{"compound": "Cu4 Mo1 Se8 W1", "space_group": "I-4m2", "method": "LDA", "energy relative to the composition-weighted average of Cu2MoSe4 and Cu2WSe4 in their P-42m forms [meV atom⁻¹]": 0.109}